## orthorhombic Ag1 Y1 Zn10 [Pmmm]
r2SCAN results
cell volume per atom: 16.2 A^3/atom

## rhombohedral Ag1 Rh1 Se2 [R3̄m]
r2SCAN results
cell volume per atom: 22.3 A^3/atom